First-principles data

r²SCAN run on diamond-cubic Ge (Fd-3m) with 3.12% of its atoms replaced by Cd (1.4×10²¹ cm⁻³), periodic array of neutral dopants, at the undoped r2SCAN lattice, no spin-orbit coupling, conduction band edge taken at L (remark: not checked against measurements) finished: number of free holes per dopant atom = 2
LAK on r²SCAN geometries run on AlSb (F-43m) at a substitutional Be doping level of 5.4×10²⁰ cm⁻³ (Al-site dopant fraction x = 3.12%), periodic array of neutral dopants, at the undoped r2SCAN+rVV10 lattice, no spin-orbit coupling (remark: not checked against measurements) finished: number of free holes per dopant atom = 1
TASK on r²SCAN geometries run on GaAlAs2:Mg (P-4m2, 12.5% of Al sites, [Mg] = 1.4×10²¹ cm⁻³), ordered alloy, periodic array of neutral dopants, at the undoped r2SCAN lattice, no spin-orbit coupling (remark: not checked against measurements) finished: number of free holes per dopant atom = 1
HSE06 on r²SCAN geometries run on CdTe (F-43m) with Li on 6.25% of the Cd sites (9.0×10²⁰ cm⁻³), periodic array of neutral dopants, at the undoped r2SCAN+rVV10 lattice, no spin-orbit coupling (remark: not checked against measurements) finished: number of free holes per dopant atom = 1, calculated band gap Eg of the undoped host = 1.541 eV